Simulation summary

amorphous SiO₂ with 4.1 F/nm², ligand transfer F* + SOCl2 → Cl* + SOFCl, which hands Cl to a top Si atom (originally bonded to 3 O and 1 F), periodic surface cell, 1.45 nm² in area
functional: ωB97M-V//r²SCAN+rVV10
remark: not checked against measurements; one patch of a glass that a learned potential made; the surface is metastable, as it has a lower form
adsorption energy of the unreacted molecule (negative = exothermic): -0.50 eV
E_rxn, isolated reactants to isolated products: 0.39 eV
energy of the adsorbed products relative to the separated reactants, before desorption: -0.05 eV
desorption energy of the volatile product: 0.44 eV